r2SCAN+D3(BJ) predicts that Hf4Ta4Se3S (I4mm) has an energy of formation of -0.93 eV/atom.